Simulation summary

When a neutral Mg antisite on the Au site in SnAu₂Mg₄ [R3̄m] (cell size N_atoms = 28) is calculated with optB88-vdW, the DOS near EF (about ±0.4 eV) is 0.321 states/eV per atom.
We ran r2SCAN meta-GGA on Zn incorporated on the Au sublattice in AlAu₂Hf [Fm3̄m] (site fraction 1/16) and found that its DOS near EF (about ±0.4 eV) is 0.290 states/eV per atom.
When a neutral vacant Ni site (site 1 of 3) in Ni₃Si (trinickel silicide) [I4/mmm] (cell size N_atoms = 32) is calculated with HISS, the DOS near EF (about ±0.4 eV) is 0.463 states/eV per atom.
We ran SG4 on a neutral vacant S site (site 6 of 6) in SnMo₃S₆Se₂ [P3m1] (cell size N_atoms = 36) and found that its DOS near EF (about ±0.4 eV) is 0.140 states/eV per atom.
We ran BEEF-vdW on AuRh₂Mg₈ [P1̄] and found that its DOS near EF (about ±0.4 eV) is 0.360 states/eV per atom.
We ran DFT (PBEsol) on Ba incorporated on the Sr sublattice in Pt₇CaSr₂Si₂ [C2/m] (site fraction 1/6) and found that its DOS near EF (about ±0.4 eV) is 0.356 states/eV per atom.
When the neutral H interstitial in Ge₃C₂ [Imm2] (cell size N_atoms = 30) is calculated with HSE03, the DOS near EF (about ±0.4 eV) is 0.064 states/eV per atom.
We ran DFT (PBEsol) on Sb incorporated on the As sublattice (site 1 of 2) in Ga₃NPAs [Cm] (site fraction 1/6) and found that its DOS near EF (about ±0.4 eV) is 0.053 states/eV per atom.
When AlZnCuCa [R3m] is calculated with DFT-LDA, the DOS near EF (about ±0.4 eV) is 0.419 states/eV per atom.
When TiNi2Sn [Fm-3m] is calculated with HISS, the DOS near EF (about ±0.4 eV) is 0.355 states/eV per atom.
We ran HSE12s on Sb incorporated on the Bi sublattice (next to 6 Hf) in ordered Hf₁.₅Zr₀.₅BiP [P3m1] (x_Sb = 25%) and found that its DOS near EF (about ±0.4 eV) is 0.246 states/eV per atom.
When ordered Zr₂Ge₀.₅Si₀.₅ [P4/mcc] is calculated with DFT-LDA, the DOS near EF (about ±0.4 eV) is 0.609 states/eV per atom.
When Y₆Se₂S₃ [C2/m] is calculated with r2SCAN meta-GGA, the DOS near EF (about ±0.4 eV) is 0.573 states/eV per atom.
When MgCu2O4 [Imma] is calculated with DFT-LDA, the DOS near EF (about ±0.4 eV) is 0.760 states/eV per atom and the highest spin magnetic moment among all atomic sites is 0.001 Bohr magnetons.
We ran r2SCAN+rVV10 on a neutral vacant Pt site (site 1 of 4) in Pt₉CrSc₂ [P4/mmm] (cell size N_atoms = 24) and found that its DOS near EF (about ±0.4 eV) is 0.747 states/eV per atom, its spin polarisation of the electronic states near the Fermi level is 26.85 %, its net spin magnetisation per cell is 4.376 Bohr magnetons and its highest spin magnetic moment among all atomic sites is 3.174 Bohr magnetons.
When a neutral Sc interstitial in Sc4GeSe3 [I4/mmm] (32-atom cell) is calculated with HSE06 hybrid DFT, the DOS near EF (about ±0.4 eV) is 0.355 states/eV per atom.